| formula | space group | case | functional | remark | highest phonon wavenumber at q = 0 (without LO–TO splitting) [cm^-1] |
|---|---|---|---|---|---|
| ordered Mg0.25Cd0.75S0.75Se0.25 | P3m1 | - | PBEsol | without LO-TO splitting | 315 |
| CdI2-type nickel(IV) oxide | - | +1.6% strain along the [1-100] axis, no transverse cell relaxation | HSE06+D3 | without LO-TO splitting | 701 |